Compound	Symmetry	System	Method	Remark	Result
Sc<sub>10</sub>Ga<sub>3</sub>Bi<sub>3</sub> intermetallic	P-62m, #189	neutral point defect O<sub>i</sub>, cell size N<sub>atoms</sub> = 32	DFT (r2SCAN)	-	density of states N(E) averaged over approximately E<sub>F</sub> ± 0.4 eV 0.653 states/eV per atom
Sr<sub>2</sub>IrAuIn<sub>4</sub> intermetallic	Amm2, #38	(0 1 0) surface, 11.2-Å-thick slab	DFT (r2SCAN)	-	average nearest-neighbour interatomic distance 2.853 Å; film thickness measured between the outermost atomic centers 9.266 Å; shortest interatomic distance d<sub>min</sub> 2.693 Å
Cd2Zn2Se3Te	Pm	-	PET-OMat-S+D3(BJ) (machine-learned potential)	-	formation energy -0.53 eV per atom
RbH<sub>4</sub>VO<sub>2</sub>F<sub>4</sub>	C2/c, #15	neutral point defect H<sub>i</sub>, cell size N<sub>atoms</sub> = 24	hybrid DFT (HSE06)	doubtful	calculated largest energy gap near the Fermi level 3.183 eV
magnesium mercury zinc sulfide Mg<sub>2</sub>HgZn<sub>5</sub>S<sub>8</sub>	P3m1, #156	neutral point defect V<sub>Zn</sub> (site 3 of 5), 64-atom cell, chemical potentials of the pure elements	MACE-MPA-0 (machine-learned potential)	-	ΔE<sub>f</sub> 3.61 eV
yttrium scandium oxide Y<sub>3</sub>ScO<sub>6</sub>	R-3, #148	point defect Mo<sub>Y</sub>, 1/12 substitution	hybrid DFT (HSE06)	-	calculated largest energy gap near the Fermi level 3.411 eV; calculated ε(lowest unoccupied) − ε(highest occupied) 3.411 eV; total spin moment m<sub>s</sub> of the cell 3 μ_B
ScAlO<sub>3</sub> perovskite	-	point defect Mn<sub>Al</sub>, 1/8 substitution	DFT (r2SCAN)	doubtful	calculated largest energy gap near the Fermi level 1.827 eV
vanadium selenide V<sub>2</sub>Se<sub>3</sub>	Cm, #8	(0 1 0) surface, 10.3-Å-thick slab	DFT (PBEsol)	-	calculated VBM–CBM gap 0.00 eV
Cd3Zn2Se2Te3	Imm2	-	hybrid DFT (HSE06)	-	formation energy -0.66 eV per atom
TiMoAl<sub>6</sub> intermetallic	P4/mmm, #123	point defect Si<sub>Al</sub> (next to 8 Al and 4 Ti), 1/24 substitution	SCAN	-	density of states N(E) averaged over approximately E<sub>F</sub> ± 0.4 eV 0.319 states/eV per atom
Pd13Te3	Fd-3m	Br substituting for Te (site 2 of 2), 1 in 6	DFT-LDA	-	density of states N(E) averaged over approximately E<sub>F</sub> ± 0.4 eV 0.659 states/eV per atom
ScCuIn intermetallic	P31m, #157	-	DFT (r2SCAN)	-	lattice parameter a 7.365 Å; c lattice constant 3.526 Å
Co<sub>3</sub>NiAl<sub>4</sub> intermetallic	P4/mmm, #123	neutral point defect V<sub>Ni</sub>, 32-atom cell, chemical potentials of the pure elements	DFT (r2SCAN)	doubtful	ΔE<sub>f</sub> 1.30 eV
palladium tin telluride Pd<sub>6</sub>Sn<sub>2</sub>Te	P-62m, #189	-	r²SCAN+rVV10	-	density of states N(E) averaged over approximately E<sub>F</sub> ± 0.4 eV 0.350 states/eV per atom
Ru<sub>2</sub>Co<sub>3</sub> intermetallic	P3m1, #156	point defect Pd<sub>Co</sub> (site 4 of 6), Pd doping level: 16.7%	hybrid DFT (HSE06)	doubtful: the run may have ended in a false, metastable or unconverged electronic or spin state	density of states N(E) averaged over approximately E<sub>F</sub> ± 0.4 eV 0.453 states/eV per atom; spin polarization near the Fermi level -16.16 %; total spin moment m<sub>s</sub> of the cell 11.44 μ_B; largest local magnetic moment (spin contribution) 2.246 μ_B
V<sub>3</sub>Rh<sub>7</sub> intermetallic	-	(100)-oriented slab, slab thickness ca. 13 Å, Miller indices {110} in the underlying cubic lattice, Au substitution at the outermost Rh positions	hybrid DFT (HSE06)	-	calculated VBM–CBM gap 0.00 eV
ruthenium platinum phosphide RuPtP	F-43m, #216	-	hybrid DFT (HSE06)	-	density of states N(E) averaged over approximately E<sub>F</sub> ± 0.2 eV 0.267 states/eV per atom; average band velocity magnitude at E<sub>F</sub> 10.72 10⁵ m/s
B<sub>3</sub>NPAs	Cm, #8	(0 1 0) surface, 4.4-Å-thick slab	DFT (r2SCAN)	-	CBM depth below vacuum 5.05 eV
BaPbHgO2Br2	Cm	(010) surface, 6.2 Å film	MACE-MPA-0+D3(BJ) (machine-learned potential)	-	E<sub>surf</sub> 0.54 J/m²
MgCu2SiS2Se2	Fmm2	-	DFT (PBEsol)	-	bulk modulus B<sub>0</sub> 75 GPa
strontium magnesium oxide SrMg<sub>2</sub>O<sub>3</sub>	Immm, #71	-	DFT (PBEsol)	-	G<sub>VRH</sub> 72.84 GPa; VRH Young's modulus 181.8 GPa; Hill-averaged Poisson ratio 0.248; isotropic aggregate V<sub>P</sub> 7.199 km s⁻¹; aggregate shear-wave velocity V<sub>S</sub> 4.169 km s⁻¹; elastic-constant Debye temperature T<sub>D</sub> 599.0 K
Ba3Ca	P4/mmm	-	DFT (r2SCAN)	-	density of states N(E) averaged over approximately E<sub>F</sub> ± 0.4 eV 1.465 states/eV per atom
cadmium mercury zinc selenide CdHg<sub>3</sub>ZnSe<sub>5</sub>	Imm2, #44	point defect As<sub>Se</sub> (site 4 of 5), 1/15 substitution	PET-MAD-S 1.6 (machine-learned potential)	-	substitution energy 1.47 eV
CaIrSn	P-62m	-	DFT (PBEsol)	-	formation energy -0.54 eV per atom